Simulation summary

NiPd$_{2}$Co in No. 8 | optB88-vdW | near-Fermi-level density of states (DOS, window half-width ≈ 0.2 eV): 1.243 states/eV per atom | mean Fermi velocity ⟨v$_{F}$⟩: 2.471 10⁵ m/s | spin polarization around the Fermi energy: -77.45 % | largest atomic spin magnetic moment: 1.921 μB